Crystal  Space group  System  Method  Remark  Result
alpha-Al2O3  R-3c  Cl on O's site next to Zr on Al's site, charge +1, spin 1/2, about C1 symmetry, nucleus: O with 3 Al at 1.83 to 1.95 Å and 1 Zr at 2.09 Å, 2.09 Å from the atom with the most spin  r²SCAN on HSE06 geometries  -  e²qQ/h for ¹⁷O -2.53 MHz; spin-up minus spin-down electron count in the atom's Voronoi cell 0.059 electrons
monoclinic zirconia  -  pair made of magnesium incorporated on the zirconium sublattice and yttrium incorporated on the zirconium sublattice, charge 0, spin 1/2, about C1 symmetry, nucleus: O with 1 O at 1.32 Å, 1 Zr at 2.28 Å and 1 Y at 2.40 Å, 1.32 Å from the atom with the most spin  DD-PBE0 on HSE06 geometries  the sign means little, as η is near 1  e²qQ/h for ¹⁷O -14.5 MHz
m-hafnium oxide  -  pair made of calcium incorporated on the hafnium sublattice and the oxygen vacancy, charge -1, spin 1/2, on the O site with 3 Hf at a mean 2.08 Å, about C1 symmetry, nucleus: O with 4 Hf at 2.08 to 2.25 Å, 4.92 Å from the atom with the most spin  DD-PBE0 on HSE06 geometries  the sign means little, as η is near 1  e²qQ/h for ¹⁷O -0.74 MHz
bixbyite indium oxide  -  silver incorporated on the indium sublattice, charge -1, spin 1/2, on the In site with 6 O at a mean 2.19 Å, about C2 symmetry, nucleus: O with 1 Ag at 2.12 Å and 3 In at 2.15 to 2.20 Å, 2.12 Å from the atom with the most spin, mean of 2 alike  r²SCAN on HSE06 geometries  the sign means little, as η is near 1  e²qQ/h for ¹⁷O -1.91 MHz
HfSiO4  I41/amd  Y on Hf's site next to interstitial H, charge +1, spin 1/2, about C1 symmetry, nucleus: O with 1 Si at 1.66 Å and 2 Hf at 2.20 to 2.26 Å, 2.43 Å from the atom with the most spin  r²SCAN on HSE06 geometries  -  e²qQ/h for ¹⁷O 3.25 MHz; spin-up minus spin-down electron count in the atom's Voronoi cell 0.261 electrons
rutile tin dioxide  -  nickel incorporated on the tin sublattice, charge +1, spin 1/2, about C2v symmetry, nucleus: O with 1 Ni at 1.93 Å and 2 Sn at 2.30 Å, with the most spin  r²SCAN on HSE06 geometries  -  e²qQ/h for ¹⁷O -6.05 MHz; spin-up minus spin-down electron count in the atom's Voronoi cell 0.670 electrons
cubic MgO (magnesium oxide)  Fm-3m, No. 225  pair made of boron incorporated on the magnesium sublattice and fluorine incorporated on the oxygen sublattice, charge +1, spin 1/2, about Cs symmetry, nucleus: O with 6 Mg at 2.04 to 2.13 Å, 4.19 Å from the atom with the most spin, mean of 2 alike  r²SCAN on HSE06 geometries  -  e²qQ/h for ¹⁷O -0.22 MHz; spin-up minus spin-down electron count in the atom's Voronoi cell 0.003 electrons
ordered Hf$_{0.5}$Zr$_{0.5}$O$_{2}$  Pc, No. 7  pair made of gallium incorporated on the hafnium sublattice and gallium incorporated on the hafnium sublattice, polar orthorhombic phase, Hf and Zr in alternate (001) planes, charge -1, spin 1/2, about C1 symmetry, nucleus: O with 1 Ga at 1.90 Å, 1 Zr at 2.16 Å and 1 Hf at 2.23 Å, 2.88 Å from the atom with the most spin  r²SCAN on HSE06 geometries  this charge is never the stable one  e²qQ/h for ¹⁷O -3.85 MHz; spin-up minus spin-down electron count in the atom's Voronoi cell 0.035 electrons
rutile TiO2  P42/mnm  Ga on Ti's site next to a vacancy of O, charge 0, spin 1/2, about C1 symmetry, nucleus: O with 3 Ti at 1.86 to 2.02 Å, 2.02 Å from the atom with the most spin  r²SCAN on HSE06 geometries  the defect's images may have set the spin's place; the sign means little, as η is near 1  e²qQ/h for ¹⁷O -1.19 MHz
C-type yttrium oxide  -  pair made of germanium incorporated on the yttrium sublattice and nitrogen incorporated on the oxygen sublattice, charge +1, spin 1/2, on the Y site with 6 O at a mean 2.28 Å, about C1 symmetry, nucleus: O with 4 Y at 2.22 to 2.36 Å, 3.16 Å from the atom with the most spin  r²SCAN on HSE06 geometries  -  e²qQ/h for ¹⁷O 0.98 MHz; spin-up minus spin-down electron count in the atom's Voronoi cell 0.021 electrons
beta-Ga2O3  C2/m  In on Ga's site next to interstitial O, charge -1, spin 1/2, on the Ga site with 6 O at a mean 2.00 Å, about C1 symmetry, nucleus: O with 2 Ga at 2.02 to 2.10 Å, 2 O at 2.15 to 2.16 Å and 1 In at 2.29 Å, part of the defect and with the most spin  r²SCAN on HSE06 geometries  this charge is never the stable one  e²qQ/h for ¹⁷O -8.86 MHz; spin-up minus spin-down electron count in the atom's Voronoi cell 0.627 electrons
alpha-quartz GeO2  P3121  F on O's site next to F on O's site, charge +1, spin 1/2, about C1 symmetry, nucleus: O with 2 Ge at 1.73 to 1.74 Å, 1.73 Å from the atom with the most spin  r²SCAN on HSE06 geometries  this charge is never the stable one  e²qQ/h for ¹⁷O -8.81 MHz; spin-up minus spin-down electron count in the atom's Voronoi cell 0.066 electrons
wurtzite zinc oxide  P6$_{3}$mc, No. 186  pair made of silver incorporated on the zinc sublattice and the zinc vacancy, charge -2, spin 1/2, about Cs symmetry, nucleus: O with 3 Zn at 1.93 to 1.94 Å and 1 Ag at 2.39 Å, 2.39 Å from the atom with the most spin, mean of 2 alike  r²SCAN on HSE06 geometries  -  e²qQ/h for ¹⁷O 1.18 MHz; spin-up minus spin-down electron count in the atom's Voronoi cell 0.075 electrons
hexagonal lanthanum oxide  -  nickel incorporated on the lanthanum sublattice, charge -2, spin 1/2, about C1 symmetry, nucleus: O with 1 Ni at 2.10 Å and 5 La at 2.58 to 2.84 Å, 2.1 Å from the atom with the most spin  r²SCAN on HSE06 geometries  -  e²qQ/h for ¹⁷O -2.03 MHz; spin-up minus spin-down electron count in the atom's Voronoi cell 0.058 electrons
α-quartz SiO2  P3221  Ga on Si's site next to interstitial Cu, charge -1, spin 1/2, about C1 symmetry, nucleus: O with 1 Si at 1.60 Å, 1 Ga at 1.85 Å and 1 Cu at 1.96 Å, 1.96 Å from the atom with the most spin  r²SCAN on HSE06 geometries  this charge is never the stable one; the sign means little, as η is near 1  e²qQ/h for ¹⁷O -3.90 MHz